[r²SCAN] ZrFe4Ag (space group F-43m): DOS(EF) = 0.30 per eV per atom
[r²SCAN] rhombohedral Y₄Rh₂Pt (space group R3̄m): optical dielectric constant (real part, 633 nm) = -2.7, imaginary part of the dielectric function at 633 nm = 19
[r²SCAN+rVV10] triclinic C₁₇H₁₄Cl₂N₂O₂ (space group P1̄): average electron effective mass = 3.10 mₑ
[r²SCAN] orthorhombic Na₅AmO₄ (space group Immm): first-neighbor distance r(Na–O) = 2.29 Å, first-neighbor distance r(Am–O) = 2.36 Å
[r²SCAN] hexagonal Sc₄AuGaC₂ (space group P6̄m2): volume magnetization μ0M = 0.023 T, Fermi-level spin polarization = 45 %
[r²SCAN shifted to the HSE06 gap] monoclinic Ca₅CuO₆ (space group C2/m): refractive index n (λ → ∞) = 1.87, high-frequency dielectric constant = 3.48, index of refraction n for 589 nm light = 1.91, long-wavelength Δn = 0.038, refractive-index anisotropy at 589 nm = 0.040, Abbe number (νd) = 26
[r²SCAN] tetragonal CaAu₆Ga (space group P4/mmm): shortest Au–Au distance = 2.64 Å, first-neighbor distance r(Au–Ga) = 2.66 Å, first-neighbor distance r(Ca–Au) = 3.10 Å
[r²SCAN+rVV10] rhombohedral MgSnTe₂ (space group R3̄m): formation energy per atom = -0.6 eV/atom